Calculated properties

| formula | system | functional | remark | isotropic ¹³⁹La hyperfine coupling a [MHz] | axial ¹³⁹La hyperfine coupling b (A∥ = a + 2b) [MHz] |
|---|---|---|---|---|---|
| hexagonal La$_{2}$O$_{3}$ | Zn dopant on a La site (Zn$_\text{La}$), charge +1, spin 1, about Cs symmetry, nucleus: La with 7 O at 2.34 to 2.77 Å, 2.76 Å from the atom with the most spin | r²SCAN on HSE06 geometries | a lower, rearranged state exists; the isotropic part lacks core polarization | -11.6 | 0.91 |